We ran PBEsol on a (10-10)-oriented slab of InBiO2 (thickness: approx. 9 Å, indexing: ordered cell, substitution: Sb for outermost Bi) (remark: doubtful) and found that its E_vac − EF is 4.3 eV.

When a neutral Pt vacancy defect (Vac_Pt) (site 2 of 3) in La2Pt4GeSi3 (space group P-4m2) (30-atom cell, μi = μi(pure element)) is calculated with HSE06 (remark: doubtful: it includes the strain energy of another functional's geometry), the formation energy is 2.2 eV.

When a neutral Ba vacancy defect (Vac_Ba) in Ba2AgGa4Ge3 (space group P-4m2) (supercell of 30 atoms) is calculated with r²SCAN, the density of states within about 0.4 eV of the Fermi energy is 0.326 states/eV per atom.

When neutral interstitial Pd (Pd_i) in SrPd2Bi (space group R-3m) (32-atom cell, μi = μi(pure element)) is calculated with MACE-MPA-0 (machine-learned potential), the formation energy is -0.2 eV.

We ran r²SCAN on Zr4CuC2N (space group R-3m) and found that its density of states within about 0.4 eV of the Fermi energy is 0.462 states/eV per atom.

We ran r²SCAN on Cd substituting for In (Cd_In) (next to 3 Cu, 3 In and 8 Ni) in Ni5Cu3In4 (space group P3m1) (site fraction 1/12) and found that its density of states within about 0.4 eV of the Fermi energy is 0.535 states/eV per atom.

We ran SOGGA11 on B substituting for C (B_C) in Ti3TaC (space group C2/m) (site fraction 1/6) (remark: doubtful: it includes the strain energy of another functional's geometry) and found that its ΔE_sub is 1.5 eV.

When PdGe3P2 (space group P1) is calculated with PBEsol, the density of states within about 0.4 eV of the Fermi energy is 0.171 states/eV per atom.

We ran r²SCAN on La5YC3Se3 (space group Cm) (remark: doubtful: the cell and its end members may not have kept one structure) and found that its energy of mixing ΔE_mix (reference states: Y2CSe and La2CSe, both in space group R-3m) is 14.14 meV/atom.

We ran PBEsol on the (11-20) facet of KRuTeO6 (space group P312) (7.8 Å thick layer) (remark: not the ground state) and found that its density of states within about 0.2 eV of the Fermi energy is 0.283 states/eV per atom, its spin polarization near the Fermi level is 36.37 % and its maximum local spin moment is 1.289 μB.

When Ag substituting for Pd in Heusler TiPd2Sn (space group Fm-3m) (1 in 16) is calculated with r²SCAN+rVV10, the ΔE_sub is 1.3 eV.

We ran HSE06 on Sb substituting for Ge (Sb_Ge) (site 2 of 8) in Co3Ni5Ge8 (space group Pm) (site fraction 1/16) and found that its ΔE_sub is 0.3 eV.

When Ta3Mo4 (space group I4/mmm) is calculated with EAM (force field), the Hill shear modulus is 92.52 GPa, the Hill-averaged Young's modulus is 244.1 GPa, the elastic constant C11 is 330.9 GPa, the elastic constant C12 is 171.4 GPa, the elastic constant C13 is 170.4 GPa and the elastic constant C33 is 337.7 GPa.

When Sc4Co3Cu (space group P4/mmm) is calculated with PBEsol, the magnetization M is 0.0 Bohr magnetons per atom.

When ScTi2VO6 (space group R3) is calculated with r²SCAN+rVV10, the density of states within about 0.4 eV of the Fermi energy is 0.332 states/eV per atom, the spin polarization near the Fermi level is -63.45 % and the maximum local spin moment is 2.060 μB.

When Cd substituting for Ti (Cd_Ti) in Ti2Pd3 (space group C2/m) (site fraction 1/12) is calculated with PET-OMat-S (machine-learned potential), the ΔE_sub is 0.6 eV.

We ran r²SCAN+D3(BJ)-ATM on a nanosheet of AsS2 (space group C2) (2 monolayers) and found that its cleaving energy is 0.3 J/m².

We ran r²SCAN on a (010) film of Ba4Ag2N (about 12 Å thick (on the ordered crystal's own axes), with Ca for the outermost Ba) and found that its E_vac − EF is 2.5 eV.

We ran PBEsol on Ba3In2Ge2 (space group Immm) and found that its elastic-constant Debye temperature TD is 194.5 K.

When the (110) facet of CoNi5 (space group P4/mmm) (6.9 Å thick layer) is calculated with PBEsol, the theoretical band-gap energy is 0.0 eV.

We ran LDA on Sb substituting for Si (Sb_Si) in copper zinc silicon sulfide (space group Pc) (site fraction 1/4) (remark: doubtful: it includes the strain energy of another functional's geometry) and found that its ΔE_sub is 2.8 eV.

We ran PET-OMat-S (machine-learned potential) on Al substituting for Zn (Al_Zn) (site 1 of 3) in MgZn3S4 (space group Cm) (site fraction 1/12) and found that its ΔE_sub is 0.2 eV.

We ran LDA on Sc3VRu4 (space group P4/mmm) and found that its density of states within about 0.4 eV of the Fermi energy is 0.663 states/eV per atom.

When CaMg2InO (space group P4/mmm) is calculated with r²SCAN+D3(BJ), the formation enthalpy is -1.3 eV per atom.

We ran r²SCAN on the (101) facet of MgHf4Zn (space group P4/mmm) (12.2 Å thick layer) and found that its E_vac − EF is 3.3 eV.

When Au substituting for Cu (Au_Cu) in NiCuAl2 (space group Fm-3m) (site fraction 1/8) is calculated with SG4, the ΔE_sub is 0.2 eV.

We ran optB88-vdW on BaSrZn2Sn2 (space group P-3m1) and found that its theoretical band-gap energy is 0.0 eV.

We ran r²SCAN on a (11-20)-oriented slab of La2NiCuO6 (roughly 11 Å in thickness, outermost O sites occupied by S) and found that its E_vac − EF is 6.8 eV.

We ran WC on the (010) facet of CdZn4S2Te3 (space group Cm) (6.2 Å thick layer) and found that its ionization potential is 5.5 eV.

We ran PBEsol on CoPtNi3 (space group R3m) and found that its polycrystalline shear wave velocity is 3.000 km s⁻¹ and its elastic-constant Debye temperature TD is 440.2 K.

When the (11-20) facet of Au3Ag (space group P-6m2) (8.6 Å thick layer) is calculated with MS0, the density of states within about 0.2 eV of the Fermi energy is 0.329 states/eV per atom.

When Nb3VGa2C2 (space group P3m1) is calculated with r²SCAN, the a is 3.089 Å, the unit-cell edge length c is 13.37 Å, the calculated density is 7.412 g cm⁻³, the average nearest-neighbor distance is 2.292 Å and the minimum distance between any two atoms is 2.047 Å.